Calculated properties

[HSE06] Ag2In2GeS6 (space group Cc): computed Eg (direct) = 2.07 eV, computed energy gap including spin-orbit interaction = 2.06 eV [experimental value: band gap 2.3 eV (monoclinic), optical gap 2.0 eV (single crystal, 200 K)]
[HSE06] AgCNH2S2 (space group I-42d): computed Eg (direct) = 3.04 eV, computed energy gap including spin-orbit interaction = 2.94 eV
[HSE06] CmOCl (space group P4/nmm): computed Eg (direct) = 5.64 eV, computed energy gap including spin-orbit interaction = 5.04 eV
[HSE06] C22H26Cd2N8O18 (space group P-1): computed Eg (direct) = 3.65 eV, computed energy gap including spin-orbit interaction = 3.63 eV
[HSE06] K2CuVS4 (space group Fddd): computed Eg (direct) = 2.51 eV, computed energy gap including spin-orbit interaction = 2.28 eV
[r²SCAN+U] Na3Li3Mn2(CO3)2(PO4)2 (space group P1): computed Eg (direct) = 4.10 eV
[r²SCAN+rVV10] C21H18Si (space group P-1): computed Eg (direct) = 4.18 eV
[HSE06] Sr2BiFeO6 (space group P2_1/c): computed Eg (direct) = 1.94 eV, computed energy gap including spin-orbit interaction = 1.95 eV
[HSE06] C17H16O2 (space group P2_1): computed Eg (direct) = 3.92 eV, computed energy gap including spin-orbit interaction = 3.92 eV
[r2SCAN] KAlTi2O6 (space group C2/c): computed Eg (direct) = 3.86 eV
[r²SCAN+U] Sr2NpO5 (space group C2/c): computed Eg (direct) = 2.74 eV, computed energy gap including spin-orbit interaction = 2.27 eV
[HSE06] Li4OsO5 (space group I4/m): computed Eg (direct) = 1.84 eV
[HSE06] Tl3Pb2TaS6 (space group C2/m): computed Eg (direct) = 1.61 eV, computed energy gap including spin-orbit interaction = 1.39 eV, computed Eg^dir (with SOC) = 1.45 eV
[HSE06] Gd(OH)S (space group P2_1/m): computed Eg (direct) = 4.16 eV
[HSE06] Cu9Fe9S16 (space group P-42m): computed Eg (direct) = 0.14 eV
[r²SCAN+U] BiFeO3 (bismuth ferrite) (space group R-3c): computed Eg (direct) = 2.10 eV, computed energy gap including spin-orbit interaction = 1.84 eV
[HSE06] ordered CoSe0.5S0.5 (space group P2): computed Eg (direct) = 1.18 eV
[HSE06] Cu2NiTaO6 (space group P1): computed Eg (direct) = 1.77 eV, computed energy gap including spin-orbit interaction = 1.70 eV
[HSE06] K2CuBr3 (space group Pnma): computed Eg (direct) = 3.73 eV, computed energy gap including spin-orbit interaction = 3.70 eV
[HSE06] KAg2NbSe4 (space group Ama2): computed Eg (direct) = 2.16 eV, computed energy gap including spin-orbit interaction = 2.13 eV
[HSE06] TmCuW2O8 (space group P2/c) (remark: 4f levels left out): computed Eg (direct) = 2.26 eV, computed energy gap including spin-orbit interaction = 2.03 eV, computed Eg^dir (with SOC) = 2.20 eV
[HSE06] NaTlCeCl6 (space group P-31c): computed Eg (direct) = 2.06 eV, computed energy gap including spin-orbit interaction = 1.91 eV, computed Eg^dir (with SOC) = 1.93 eV
[r2SCAN] perovskite ScRhO3: computed Eg (direct) = 1.49 eV
[HSE06] Ba3CuPtO6 (space group C2/c): computed Eg (direct) = 3.25 eV, computed energy gap including spin-orbit interaction = 3.17 eV
[GW (G0W0@r²SCAN)] orthorhombic lanthanum rhodate: computed Eg (direct) = 1.61 eV, quasi-particle pole strength at the valence band top = 0.70, quasiparticle renormalization factor Z at the CBM = 0.71, computed energy gap including spin-orbit interaction = 1.61 eV, computed Eg^dir (with SOC) = 1.61 eV [experimental value: band gap 1.6 eV, band gap 1.6 eV (perovskite, approximate value)]
[HSE06] RbUTaS6 (space group P312): computed Eg (direct) = 1.88 eV, computed energy gap including spin-orbit interaction = 1.62 eV, computed Eg^dir (with SOC) = 1.62 eV
[HSE06] TlLaP2Se6 (space group P21/c): computed Eg (direct) = 2.69 eV, computed energy gap including spin-orbit interaction = 2.55 eV, computed Eg^dir (with SOC) = 2.65 eV
[HSE06] BiZnIn2O6 (space group R3): computed Eg (direct) = 1.15 eV, computed energy gap including spin-orbit interaction = 0.77 eV
[HSE06] C5H9N3 (space group P2_1/c): computed Eg (direct) = 6.07 eV, computed energy gap including spin-orbit interaction = 6.05 eV
[HSE06] Na5InCl8 (space group Cmmm): computed Eg (direct) = 5.25 eV, computed energy gap including spin-orbit interaction = 5.17 eV
[HSE06] KInSiSe2S (space group C2/m): computed Eg (direct) = 2.20 eV, computed energy gap including spin-orbit interaction = 2.01 eV
[HSE06] Rb3OCl (space group Pnma): computed Eg (direct) = 2.80 eV, computed energy gap including spin-orbit interaction = 2.65 eV